DFT results

the (-101) twin boundary in β-Ga2O3 was studied in r²SCAN, where its nearest-neighbour Ga–Ga distance equals 3.04 Å, its min. Ga–O distance, d_min equals 1.79 Å and its nearest-neighbour O–O distance equals 2.34 Å.